Calculated properties

* TaTiRu10 (Imm2): SevenNet-l3i5 (machine-learned potential) bulk modulus K 286 GPa
* D019 Mn3Ge, -2.25% strain along the [0001] axis, no transverse cell relaxation: DFT (PBEsol) minimum optical phonon frequency ω_min at the Γ point (imaginary modes negative) 129.6 cm-1